Within DFT-r2SCAN, AlNb6C4 (space group Cmcm) is found to have a ρ(300 K) of 56 micro-ohm cm. Within DFT-HSE06, ordered Mg0.75Zn0.25O (space group I4/mmm) is found to have a calculated band gap Eg of 4.4 eV. Within DFT-r2SCAN, orthorhombic zinc germanium dinitride (space group Pna21) is found to have a static relative permittivity of 10. Within DFT-r2SCAN, the (110) surface of FeIr2 (space group Immm) is found to have a specific surface energy of 2.2 J/m². Within DFT-r2SCAN, ZrSc4N4 (space group R-3m) is found to have a net magnetic moment μ of 0.0 μ_B/atom. TcNb8(210) surface (space group I4/mmm) was studied in DFT-r2SCAN, where its vacuum work function equals 3.9 eV. Within r2SCAN's bands fitted to HSE06's (with spin-orbit coupling), ordered Mg0.8Cd0.2Se (space group Cmc21) (temperature: 900, bands: hse06, carriers: electrons, doping: 19) is found to have a HSE06 band gap of the underlying bands, including spin–orbit coupling of 3.03 eV. Within r2SCAN+rVV10, Al2C3N6(01-12) surface (space group R-3c) is found to have a specific surface energy of 0.7 J/m². Ga2Mg2Se4S(0001) surface (space group P-3m1) was studied in r2SCAN+rVV10, where its ionization potential equals 5.3 eV. Within the Bethe-Salpeter equation for an X-ray absorption spectrum (on r2SCAN's bands), CdBeSi2P4 (space group I-4) is found to have a P K-edge XANES first-peak cross section (BSE) of 0.24 Mb. Within DFT-r2SCAN, Mg6SeS5 (space group C2/m) is found to have a high-frequency dielectric constant ε∞ (r2SCAN) of 5.04. Within Boltzmann equation in r2SCAN, Ag2ZnSnS4 (space group I-42m) is found to have a relative coherence contribution to the lattice thermal conductivity at 300 K (BTE, r2SCAN) of 9.30 %, a κL,max/κL,min at 300 K (r2SCAN, BTE) of 1.84, a smallest principal value of the lattice thermal conductivity tensor at 300 K from the Boltzmann transport equation with r²SCAN of 0.87 W/mK, an average phonon linewidth-to-frequency ratio at 300 K from the Boltzmann transport equation with r2SCAN of 4.02 % and a r²SCAN-calculated mean κph at 300 K of 1.4 W/mK.